Calculated properties

According to PET-OMAD-S (machine-learned potential), Ga1 Nb1 O4 (space group P2_12_12, #18) has a lowest ω_opt(Γ) (< 0 if imaginary) of 99.41 cm-1.

According to DFT-PBEsol, Hf2CN4 (space group P-3m1) (+2% uniaxial strain along [0001]) has a V/N of 12.3 Å³/atom.

At the DFT-PBEsol level, LuCoH6 (space group R-3m) (+2.25% biaxial strain in the (0001) plane, other dimensions held) shows a static dielectric constant κ of 78.5.

According to DFT-PBEsol, Hg1 Mg3 Se2 Te2 (space group Amm2, #38) has a harmonic mean of the directional hole effective masses of 0.259 m_0, a Hill-averaged shear modulus G_H of 13.12 GPa, a polycrystalline Young's modulus (Hill) of 35.68 GPa, a frequency of the highest optical mode at Γ in the computed cell of 290.7 cm-1, a mixing energy relative to HgMg3Te4 and HgMg3Se4 in the Amm2 structure of 13.96 meV atom⁻¹ and a Poisson's ratio (Hill) of 0.359.

According to MS1, C2 Ge1 La2 Si3 W4 (space group I4mm, #107) has a V/N of 16.3 Å³/atom.

At the DFT-r2SCAN level, LaIrSiN (space group P4/nmm) shows a V/N of 16.6 Å³/atom.

At the PET-OMAD-S (machine-learned potential) level, Mg2GeO4 (space group Imma) shows a lowest ω_opt(Γ) (< 0 if imaginary) of 147.4 cm-1, a direction-averaged lattice contribution to the thermal conductivity at room temperature of 17.94 W m⁻¹ K⁻¹ and a lattice thermal conductivity (κ_xx + κ_yy + κ_zz)/3 at room temperature with one isotope per element of 18.38 W m⁻¹ K⁻¹.

At the PET-OMat-S (machine-learned potential) level, Ta3NbGa2B2 (space group Cm) shows a heat of formation of -0.43 eV atom⁻¹.

At the SevenNet-l3i5 (machine-learned potential) level, Al1 Cu1 Hf1 (space group P-6m2, #187) shows a heat of formation of -0.34 eV atom⁻¹.

According to DFT-HSE06, Co4 Hf1 V3 (space group Im-3m, #229) has a total magnetic moment per atom of 0.93 Bohr magnetons per atom.

At the DFT-PBEsol level, S1 Sb1 Sc2 (space group R3m, #160) shows a V/N of 21.1 Å³/atom.

According to DFT-HSE06, Au1 Bi2 K4 Rb1 (space group R-3m, #166) has a theoretical bandgap energy of 0.79 eV.

According to PET-OMAD-S (machine-learned potential), Ca1 Hg2 Sn2 Sr1 (space group P3m1, #156) has a V/N of 26.6 Å³/atom.

At the r2SCAN+SOC level, La3 S1 Te2 (space group P-3m1, #164) shows a D(E) averaged from about 0.2 eV below to about 0.2 eV above E_F of 0.673 states/eV per atom.

At the AM05 level, Ti4CuAg (space group P4/mmm) shows a D(E) averaged from about 0.2 eV below to about 0.2 eV above E_F of 0.653 states/eV per atom.

At the DFT-PBEsol level, MgZn3S2Te2 (space group C2) shows a harmonic mean of the directional hole effective masses of 0.349 m_0, a Hill-averaged shear modulus G_H of 23.52 GPa, a polycrystalline Young's modulus (Hill) of 62.09 GPa, a frequency of the highest optical mode at Γ in the computed cell of 349.3 cm-1, a mixing energy relative to Mg2STe and Zn2STe in the I-42d structure of 8.883 meV atom⁻¹ and a Poisson's ratio (Hill) of 0.320.